First-principles data

Q: What does r2SCAN+rVV10 give for Pu2K2Cl7 (space group Cmmm, no. 65)?
A: The absolute value of the spin moment μ_S at the Pu site (SOC included) is 4.98 Bohr magnetons and the total m_s (with SOC) is 10.72 μB per formula unit.

Q: What does r2SCAN meta-GGA give for Ir3CrNa4S8 (space group R-3m, no. 166)?
A: The absolute value of the spin moment μ_S at the Cr site (SOC included) is 2.80 Bohr magnetons.

Task: estimate the r2SCAN meta-GGA result for IrEuGe3 (space group I4mm, no. 107).
Answer: absolute value of the spin moment μ_S at the Eu site (SOC included) 6.71 Bohr magnetons

Task: estimate the r2SCAN+rVV10 result for Bi4Ag3ScBa2 (space group P-4m2, no. 115).
Answer: absolute value of the spin moment μ_S at the Sc site (SOC included) 0.22 Bohr magnetons and total m_s (with SOC) 0.41 μB per formula unit

Q: What does r2SCAN meta-GGA give for PtPd3Ni3 (space group R-3, no. 148)?
A: The absolute value of the spin moment μ_S at the Ni site (SOC included) is 1.00 Bohr magnetons, the absolute value of the spin moment μ_S at the Pd site (SOC included) is 0.25 Bohr magnetons, the absolute value of the spin moment μ_S at the Pt site (SOC included) is 0.36 Bohr magnetons and the total m_s (with SOC) is 3.84 μB per formula unit.

Q: What does r2SCAN+rVV10 give for HgNpS2O8 (space group P-3m1, no. 164)?
A: The absolute value of the spin moment μ_S at the Np site (SOC included) is 2.47 Bohr magnetons.

Task: estimate the r2SCAN+rVV10 result for CrGaTe3 (space group P2_1/m, no. 11).
Answer: absolute value of the spin moment μ_S at the Cr site (SOC included) 3.19 Bohr magnetons

Task: estimate the r2SCAN meta-GGA result for Pu3Fe2N6 (space group I4/mmm, no. 139).
Answer: absolute value of the spin moment μ_S at the Fe site (SOC included) 1.71 Bohr magnetons, absolute value of the spin moment μ_S at the Pu site (SOC included) 3.76 Bohr magnetons and total m_s (with SOC) 0.17 μB per formula unit

Task: estimate the r2SCAN meta-GGA result for Rh4Ni3W (space group Pmma, no. 51).
Answer: absolute value of the spin moment μ_S at the Ni site (SOC included) 0.60 Bohr magnetons, absolute value of the spin moment μ_S at the Rh site (SOC included) 0.27 Bohr magnetons and total m_s (with SOC) 2.57 μB per formula unit

Task: estimate the r2SCAN+U result for FeTlRb2F6 (space group P2_1/c, no. 14).
Answer: absolute value of the spin moment μ_S at the Fe site (SOC included) 4.08 Bohr magnetons

Task: estimate the r2SCAN+rVV10 result for PuTlRb2Cl6 (space group P2_1/c, no. 14).
Answer: absolute value of the spin moment μ_S at the Pu site (SOC included) 4.53 Bohr magnetons and total m_s (with SOC) 4.85 μB per formula unit

Task: estimate the r2SCAN meta-GGA result for Y2MnPt3Ge4 (space group P-4m2).
Answer: absolute value of the spin moment μ_S at the Mn site (SOC included) 3.72 Bohr magnetons

Q: What does r2SCAN meta-GGA give for NiIr2Cu (space group P4mm)?
A: The absolute value of the spin moment μ_S at the Ni site (SOC included) is 0.44 Bohr magnetons and the total m_s (with SOC) is 0.47 μB per formula unit.

Q: What does r2SCAN meta-GGA give for RhTiZrHf (space group Imm2, no. 44)?
A: The absolute value of the spin moment μ_S at the Ti site (SOC included) is 0.65 Bohr magnetons.

Q: What does r2SCAN meta-GGA give for K3YbP2O8 (space group C2/m, no. 12)?
A: The absolute value of the spin moment μ_S at the Yb site (SOC included) is 0.86 Bohr magnetons and the total m_s (with SOC) is 0.92 μB per formula unit.

Q: What does r2SCAN meta-GGA give for Ag4ZrHf (space group P4/mmm, no. 123)?
A: The absolute value of the spin moment μ_S at the Hf site (SOC included) is 0.26 Bohr magnetons, the absolute value of the spin moment μ_S at the Zr site (SOC included) is 0.36 Bohr magnetons and the total m_s (with SOC) is 0.10 μB per formula unit.

Q: What does r2SCAN meta-GGA give for FeNiRh2Pt (space group P21/m)?
A: The absolute value of the spin moment μ_S at the Fe site (SOC included) is 3.28 Bohr magnetons and the absolute value of the spin moment μ_S at the Ni site (SOC included) is 0.89 Bohr magnetons.

Q: What does r2SCAN+U give for UTl2RbI8 (space group P-1, no. 2)?
A: The absolute value of the spin moment μ_S at the U site (SOC included) is 1.45 Bohr magnetons.

Task: estimate the r2SCAN+U result for ScCo2SbO6 (space group R3, no. 146).
Answer: absolute value of the spin moment μ_S at the Co site (SOC included) 2.57 Bohr magnetons

Task: estimate the r2SCAN+U result for YbFeTeO6 (space group P-31c).
Answer: absolute value of the spin moment μ_S at the Yb site (SOC included) 0.83 Bohr magnetons, absolute value of the spin moment μ_S at the Fe site (SOC included) 4.01 Bohr magnetons and total m_s (with SOC) 4.09 μB per formula unit

Task: estimate the r2SCAN+rVV10 result for Ta2CrTe6 (space group P-1, no. 2).
Answer: absolute value of the spin moment μ_S at the Cr site (SOC included) 2.99 Bohr magnetons and total m_s (with SOC) 0.52 μB per formula unit

Q: What does r2SCAN meta-GGA give for Zr3TiSn (space group P21/c)?
A: The absolute value of the spin moment μ_S at the Ti site (SOC included) is 0.91 Bohr magnetons.

Q: What does r2SCAN+U+rVV10 give for CsVSbI6 (space group P312)?
A: The absolute value of the spin moment μ_S at the V site (SOC included) is 2.68 Bohr magnetons.

Q: What does r2SCAN+U give for CoSr2RaO5 (space group I4/mcm, no. 140)?
A: The absolute value of the spin moment μ_S at the Co site (SOC included) is 2.93 Bohr magnetons.

Task: estimate the r2SCAN+rVV10 result for V4SiTe8 (space group F-43m).
Answer: absolute value of the spin moment μ_S at the V site (SOC included) 2.00 Bohr magnetons, absolute value of the spin moment μ_S at the Te site (SOC included) 0.12 Bohr magnetons and total m_s (with SOC) 7.67 μB per formula unit

Q: What does r2SCAN+rVV10 give for NpBa4S6 (space group R-3c, no. 167)?
A: The absolute value of the spin moment μ_S at the Np site (SOC included) is 2.77 Bohr magnetons and the total m_s (with SOC) is 2.87 μB per formula unit.

Q: What does r2SCAN+rVV10 give for UTe2Br2 (space group P-1, no. 2)?
A: The absolute value of the spin moment μ_S at the U site (SOC included) is 2.02 Bohr magnetons.

Task: estimate the r2SCAN+U result for UMnBaO6 (space group P312, no. 149).
Answer: absolute value of the spin moment μ_S at the Mn site (SOC included) 2.61 Bohr magnetons and total m_s (with SOC) 3.00 μB per formula unit

Q: What does r2SCAN+U give for BiFeO5As (space group P-1, no. 2)?
A: The absolute value of the spin moment μ_S at the Fe site (SOC included) is 3.43 Bohr magnetons.

Task: estimate the r2SCAN meta-GGA result for Hf3Co8Ga (space group R3m).
Answer: absolute value of the spin moment μ_S at the Hf site (SOC included) 0.26 Bohr magnetons and total m_s (with SOC) 9.28 μB per formula unit

Q: What does r2SCAN+U give for Ac2FeCrO6 (space group P4/mmm)?
A: The absolute value of the spin moment μ_S at the Fe site (SOC included) is 3.92 Bohr magnetons and the absolute value of the spin moment μ_S at the Cr site (SOC included) is 2.36 Bohr magnetons.

Task: estimate the r2SCAN+U result for WY3O7 (space group Cmcm, no. 63).
Answer: absolute value of the spin moment μ_S at the W site (SOC included) 0.43 Bohr magnetons and total m_s (with SOC) 0.97 μB per formula unit